r2SCAN+rVV10 run on VS (space group Pmmn) finished: formation enthalpy = -1.23 eV/atom; vs experiment: VS (B8, P63/mmc): formation enthalpy = -188 kJ/mol (298 K)
r²SCAN run on wurtzite BN finished: G-modulus = 405 GPa, modulus of elasticity = 903 GPa; vs experiment: BN (cubic, F-43m): shear modulus = 409 GPa; BN (phase not stated): Young's modulus = 33.8 GPa (ceramic, 298 K, perpendicular to grain)
r²SCAN run on monoclinic Mg2 Nb2 O7 (space group C2/m, no. 12), (0 1 0) face finished: E_surf = 0.78 J m⁻²
r²SCAN run on orthorhombic Ir2 Ru5 V1 (space group Amm2, no. 38) finished: D_calc = 14.38 g/cm³, energy relative to competing phases = 10 meV per atom, cohesive energy = 6.51 eV/atom, density of states at the Fermi level = 0.57 per eV per atom
r2SCAN+rVV10 run on rhombohedral In1 Li1 Te1 (space group R-3m, no. 166) finished: calculated smallest direct band-gap energy Eg,dir = 1.09 eV
r2SCAN+rVV10 run on monoclinic ordered Pb2Zr0.5Ti0.5O6 (space group P21/c, no. 14) finished: net magnetization = 0.00 Bohr magnetons per atom
r²SCAN run on UCr4C4 (space group I4/m) finished: D_calc = 8.39 g/cm³, energy relative to competing phases = -40 meV per atom, cohesive energy = 5.68 eV/atom, density of states at the Fermi level = 0.37 per eV per atom
r²SCAN run on beta-Sr2SiO4 (space group P21/c, no. 14), (0 0 1) face finished: ionisation energy = 4.46 eV
HSE06 run on rhombohedral F6 In1 P1 (space group R-3, no. 148) finished: calculated smallest direct band-gap energy Eg,dir = 5.94 eV, calculated Eg^SOC = 5.82 eV
r2SCAN+rVV10 run on Pb21CoV7O32(PO4)6 (space group R3) finished: volume per atom = 14.2 Å^3/atom
r²SCAN run on monoclinic Ca7 Co4 N12 Na5 (space group Pm, no. 6) finished: net magnetization = 0.00 Bohr magnetons per atom
r²SCAN run on MgGeV2O8 (space group P-4), (001) surface finished: ionisation energy = 7.98 eV